DFT results

silicon-I, V_Si-Zn_Si associate, charge -1, spin 1/2, about Cs symmetry, nucleus: Si with 4 Si at 2.35 to 2.36 Å, 8.74 Å from the atom with the most spin, mean of 2 alike / r2SCAN on HSE06 geometries (remark: the isotropic part lacks core polarization) / ²⁹Si Fermi contact term -12.9 MHz / b(²⁹Si) (A∥ = a + 2b) -2.73 MHz